Calculated properties

Formula; Symmetry; Method; E_f [eV per atom]
RbAgCdTe2; I-4m2; HSE06+D3; -0.7
BiWSbO6; Pca2_1, No. 29; r2SCAN+rVV10; -1.9
Ag3GaAl5; P3m1, No. 156; r2SCAN meta-GGA; 0.0
Ni10Ge3O16; R-3m, No. 166; r2SCAN+U; -1.5
TlAgAl2Si2O8; R3, No. 146; r2SCAN meta-GGA; -2.6
Pd3CuIn4; Im-3m, No. 229; r2SCAN meta-GGA; -0.4
Ge3Te2Cl6; P-3; r2SCAN+rVV10; -0.7
ZnIn2Ga2O7; P6_3mc, No. 186; DFT (PBEsol); -1.7
VW3; Fm-3m, No. 225; DFT (PBEsol); -0.1
V4CN2; Cmmm; r2SCAN meta-GGA; -1.0
TlBa2PbTi2Nb2O12; P-4m2, No. 115; r2SCAN meta-GGA; -2.8
KSr2BiTi4O12; Pmm2, No. 25; r2SCAN meta-GGA; -3.1